Simulation summary

[DFT (PBE)] MgZnSe2 [P3m1], -1% uniaxial strain along [1-100]: ⟨ε_⊥⟩ = 0.313 %
[AM05] NbPb2ScO6 [Pmm2], ε_biax = -4.5% in the (010) plane (remark: doubtful): CBM effective mass = 0.89 m0
[DFT (PBEsol)] Al3Ga3As5Sb [P3m1], ε_biax = -1% in the (0001) plane: cell length a = 4.023 Å, unit cell dimension c = 20.00 Å, mass density = 4.658 g/cm^3, ⟨d_NN⟩ = 2.462 Å, smallest first-neighbour distance of aluminum = 2.459 Å, longest Al–X distance (X = first-shell neighbor) = 2.461 Å
[hybrid DFT (HSE06)] LaYAl2O6 [R32]: theoretical lowest direct band-gap energy E_dir = 6.322 eV